Computed values

According to LDA, the (112̄0) surface plane of BaRhO₆I [P312] (5.2 Å film) (remark: doubtful: it includes the strain energy of another functional's geometry) has a γ_surf of 0.62 J/m².